Simulation summary

Ir5Ga (space group Cmmm) by DFT (r2SCAN) → absorptive part of the interband relative permittivity at 3 eV 21, absorptive part of the interband relative permittivity at 5 eV 9.1
intermetallic Ti2WNi (space group #123) by DFT (r2SCAN) → average volume per atom 14.7 Å^3/atom
SrCuVO4(OH) (space group #19) by DFT (r2SCAN) → stiffness matrix element C11 175 GPa, stiffness matrix element C12 63.5 GPa, stiffness matrix element C13 45.5 GPa, stiffness matrix element C22 141 GPa, stiffness matrix element C23 38.8 GPa, stiffness matrix element C33 92.7 GPa
In (space group Cmcm) by DFT (r2SCAN) → CIE L* 96, a* (CIELAB colour) 0.00, b* value 0.00, C* 1